Computed values

Calculations on substitutional C on an O site with added H near the amorphous SiO2/amorphous InGaZnO4 interface (depth in a-InGaZnO4 = 6.4 Å, relative to interface 2) with TASK (remark: one site in one model; shallow levels aren't counted; includes a wider rearrangement of the stack; its depth differs with its charge) yield a lowest-formation-energy charge state with the Fermi level at the valence band edge of amorphous InGaZnO4 of 7 e and a charge state of lowest formation energy at the conduction band minimum of amorphous InGaZnO4 of 3 e.
Calculations on one impact of a neutral 25 eV Ne atom on bare Si(100), with buckled dimers (p(2×2)) (incident along the normal, aimed at a point 0.1 Å from the highest Si atom, on a line that passes 0.10 Å from Si at the top and 1.82 Å from Si 1.4 Å below the top, slab at 0 K, depths below the host's highest atom, negative above it) with r²SCAN molecular dynamics (remark: one trajectory, not a mean) yield a net potential-energy increase ΔEp after 0.8 fs of 0.05 eV, a net potential-energy increase ΔEp after 5.1 fs of 0.30 eV, a net potential-energy increase ΔEp after 9.3 fs of 1.65 eV, a net potential-energy increase ΔEp after 13.8 fs of 6.59 eV, a net potential-energy increase ΔEp after 17.1 fs of 13.98 eV and a net potential-energy increase ΔEp after 29.6 fs of 2.58 eV.
Calculations on gaseous GeFI2 (name: fluorodiiodogermyl radical) with G0W0@ωB97X-D3(BJ)//ωB97X-D3(BJ) (remark: not checked against measurements) yield a binding energy of occupied level 1, counted from the highest, with levels of like energy grouped of 9.1 eV, a binding energy of occupied level 2, counted from the highest, with levels of like energy grouped of 10.1 eV, a binding energy of occupied level 3, counted from the highest, with levels of like energy grouped of 10.4 eV, a binding energy of occupied level 4, counted from the highest, with levels of like energy grouped of 10.7 eV, a binding energy of occupied level 5, counted from the highest, with levels of like energy grouped of 10.8 eV and a binding energy of occupied level 6, counted from the highest, with levels of like energy grouped of 11.2 eV.
Calculations on Co diffusion along the coincidence-site-lattice interface between Rh(111) and β-Si3N4(0001) (periodic interface cell with 25:3 surface cells, 30° between the lattices, Si3N4 strain 2% × 2%) with r2SCAN (remark: this method missed its lab check; an idealized interface) yield an E_seg relative to the most stable bulk Rh site (negative = bound) of -0.33 eV.
Calculations on cyclo[CH(O)CHCHCHCH] adsorbed on Ir(100) with r²SCAN+rVV10//rev-vdW-DF2 (remark: the same calculation in rev-vdW-DF2 missed its lab check) yield an energy of formation from H2O(g), CH4(g) and H2(g) of 4.32 eV.
Calculations on the recoil ejection of HfCl from the surface of initially bare monoclinic HfO2(-111), then modified (O replaced by 2 Cl: 1.5 per nm²) (kick along the outward normal to the group HfCl as a whole with ligands that it shared with its neighbours, which has 6 Hf-O, 1 Hf-Cl and 1 Cl-Hf bonds to the surface and whose Hf lies 2.49 Å below the highest atom, 1.31 nm² cell at 0 K, one trajectory after a recoil of 24.13 eV, the departing fragment being the kicked atoms with any ligands that hung on them, less any that have broken away) with r²SCAN molecular dynamics yield a normal kinetic energy of the departing fragment at 96.6 fs of 8.04 eV, a normal kinetic energy of the departing fragment at 115.99 fs of 5.77 eV, a normal kinetic energy of the departing fragment at 138.43 fs of 5.24 eV, a normal kinetic energy of the departing fragment at 164.83 fs of 4.18 eV, a normal kinetic energy of the departing fragment at 191.07 fs of 3.39 eV and a normal kinetic energy of the departing fragment at 219.35 fs of 3.50 eV.
Calculations on wurtzite GaN with 4.17% Fe on the cation sublattice (σ = 0, single SQS configuration, Ga46Fe2N48) with r2SCAN (remark: not checked against measurements) yield a piezoelectric coupling coefficient kt^2 of 1.4 %.
Calculations on the gas-phase protolysis SnCl4 + CH3SH → Sn(CH3S)Cl3 + HCl with r²SCAN-D4//ωB97X-D3(BJ) yield a reaction enthalpy ΔHr (298 K) of 10.5 kJ mol⁻¹.
With optB88-vdW//rev-vdW-DF2, we obtain for (CH3)3CNH2* on dmpd-precovered Ru(0001) (1.3 dmpd/nm²) (1.59 nm² cell, dmpd: 2,4-dimethylpentadienyl) (remark: the same calculation in rev-vdW-DF2 missed its lab check on clean surfaces) an Ead (negative = bound) of -1.35 eV.
Calculations on a C atom (in C2H5; bonded to 3 H and C) of the adsorbed product of the step ZnEt* → Zn* + Et* (earlier: ZnEt2 dissociates at its bond to Et) on pristine Co(0001) (surface coverage 1.19 nm⁻²) with r²SCAN ΔSCF on r²SCAN+rVV10 geometries (remark: its lab check passed, but had no case like this; the product may have lower forms) yield a C 1s core-level binding energy (CLBE, Fermi-level reference, aligned to one measured peak) of 284.62 eV.
With PBEsol on r²SCAN geometries, we obtain for a recoiling Al atom in AlN [P63mc] (wurtzite structure, bonded to 4 N, 192-atom cell at 0 K, kicked about 3° off [000-1], 69° from pointing at a bonded neighbour, on a line that passes 0.2 Å from the N atom 3.1 Å ahead, one trajectory after a recoil of 106 eV) (remark: not checked against measurements) a maximum potential energy along the trajectory relative to the perfect crystal of 66.74 eV.
With r²SCAN+rVV10, we obtain for one Kr atom in amorphous-phase Y2Si2O7 (at rest in the lowest-energy site of one cell, centered 2.43 Å from the nearest atom of the pristine glass, shortest contact Kr–O 2.86 Å) (remark: a learned potential made the glass; bonds of the glass change) a QTAIM charge of Kr of 0.00 e, a maximum displacement d_max of any glass atom of 0.49 angstrom and a strain energy stored in the glass of 0.31 eV.